At the HSE06 ΔSCF on r2SCAN+rVV10 geometries level, a surface Zn atom (bonded to 4 O; 1.2 Å below the adsorbate-free surface's top heavy atom) beside intact adsorbed H2S on hydroxylated w-ZnO(0001) with a bridging OH coverage of 5.6 nm⁻² (adsorbed at a surface density of 0.92 × 10¹⁴ per cm²) (remark: its lab check passed, but had no case like this; the slab has an unscreened polarization field; the slab's own field lowers the top's lines by roughly 0.2 eV against the substrate's; its calibration, in a metal, may not carry over; at best metastable, as a reacted form is lower; a bond of the surface opens) shows a Zn 2p3/2 binding energy (referenced to the vacuum level of the adsorbate-free surface, calibrated to one measured line) of 1024.14 eV.